Calculated properties

formula	space group	case	theory	result
MoNbCN	Pm, No. 6	at the lattice parameters of TaNbCN	r2SCAN+rVV10	N(E) within ~0.2 eV of EF 0.452 states/eV per atom
MgPbBi2	P4/mmm, No. 123	biaxial ε∥ = -2.4%, (001) plane	GGA-PBEsol	N(E) within ~0.2 eV of EF 0.524 states/eV per atom; mean Fermi speed 9.455 10⁵ m/s; average in-plane stress (σxx + σyy)/2 (tensile > 0) -1.286 GPa
MnFePtNi	P4mm, No. 99	-	LDA	N(E) within ~0.2 eV of EF 1.189 states/eV per atom; mean Fermi speed 2.652 10⁵ m/s; spin polarisation of the electronic states near the Fermi level -9.64 %; maximum local spin moment 3.030 μ_B
ZrPtSi2	Pmma	-	GGA-PBE	N(E) within ~0.2 eV of EF 0.570 states/eV per atom